TiSTe (P3m1), sheet, 3 layers / PBE+D3(BJ) (remark: doubtful) / work function: 5.2 eV